First-principles data

1. Cu6As2P3Br3 (space group R3), neutral As vacancy (site 1 of 2), 28-atom cell, from the pure elements: MACE-MPA-0 (machine-learned potential) formation energy E<sub>f</sub> -0.30 eV
2. hcp Au, (0001) surface plane, film thickness 4.8 Å: PBE electron work function 5.44 eV [expt.: Au (Fm-3m): work function = 5.31 eV (photoelectric)]